When a neutral O-site vacancy in AgNCO (P2_1/m) (32 atoms per supercell) is calculated with DD-r2SCANH, the calculated largest Eg near the Fermi energy is 4.398 eV and the calculated energy gap between occupied and unoccupied states is 4.398 eV.
We ran hybrid DFT (HSE06) on LiAgAl2Se4 (I-4) and found that its calculated largest Eg near the Fermi energy is 3.149 eV and its calculated energy gap between occupied and unoccupied states is 3.149 eV.